Simulation summary

AM05 gives HfPdPtAu (space group No. 22) a mean density of states in a window of roughly ±0.4 eV centred on EF of 0.298 states/eV per atom. r²SCAN+rVV10 predicts that TiCo2Ga (space group No. 139) has a mean density of states in a window of roughly ±0.4 eV centred on EF of 0.405 states/eV per atom, a spin polarisation near the Fermi level of 61.43 % and a maximum local spin moment of 0.809 Bohr magnetons. r2SCAN predicts that BaZnCu2 (space group C2/m) (remark: doubtful) has a mean density of states in a window of roughly ±0.4 eV centred on EF of 0.504 states/eV per atom. LAK predicts that PtIn (space group No. 166) has a mean density of states in a window of roughly ±0.4 eV centred on EF of 0.335 states/eV per atom. optB88-vdW gives PdPt2TeS4Se (space group No. 1) a mean density of states in a window of roughly ±0.4 eV centred on EF of 0.301 states/eV per atom. LDA gives IrPtAl2 (space group No. 67) a mean density of states in a window of roughly ±0.4 eV centred on EF of 0.410 states/eV per atom. r²SCAN+rVV10 gives Sc2Ta3TiFe6 (space group I4mm) a mean density of states in a window of roughly ±0.4 eV centred on EF of 0.489 states/eV per atom, a spin polarisation near the Fermi level of 48.13 %, a maximum local spin moment of 1.166 Bohr magnetons and an alloy formation enthalpy from the P4/mmm parent compounds ScTi2Fe3 and ScTa2Fe3 of -7.787 meV/atom. vdW-DF3-opt2 gives SnGePb (space group No. 156) a mean density of states in a window of roughly ±0.4 eV centred on EF of 0.370 states/eV per atom. optB88-vdW predicts that ZrSe (space group No. 129) has a mean density of states in a window of roughly ±0.4 eV centred on EF of 0.614 states/eV per atom. PBEsol gives Nb8AlGaGe2 (space group No. 89) a mean density of states in a window of roughly ±0.4 eV centred on EF of 0.723 states/eV per atom, an arithmetic mean of the Voigt and Reuss shear moduli of 98.37 GPa, a polycrystalline Young's modulus (Hill) of 250.6 GPa, a c11 of 291.1 GPa, a c12 of 123.8 GPa and a c13 of 139.9 GPa. HISS gives Zr4V3CrGe4 (space group C2/m) (at 5 GPa) a mean density of states in a window of roughly ±0.4 eV centred on EF of 0.288 states/eV per atom. LDA gives Sr4Au4In3Ag (space group No. 1) a mean density of states in a window of roughly ±0.4 eV centred on EF of 0.520 states/eV per atom. AM05 predicts that CdTi2C (space group No. 8) has a mean density of states in a window of roughly ±0.4 eV centred on EF of 0.684 states/eV per atom. r²SCAN+rVV10 gives CuHfO3 (space group No. 161) a mean density of states in a window of roughly ±0.4 eV centred on EF of 0.328 states/eV per atom, a spin polarisation near the Fermi level of -96.68 % and a maximum local spin moment of 0.658 Bohr magnetons. r2SCAN gives ZrGaAl2 (space group No. 69) a mean density of states in a window of roughly ±0.4 eV centred on EF of 0.306 states/eV per atom and a frequency of the highest optical mode at Γ in the computed cell of 331.8 1/cm. HISS predicts that Mo2Ru2CoIrSi6 (space group No. 42) has a mean density of states in a window of roughly ±0.4 eV centred on EF of 0.292 states/eV per atom.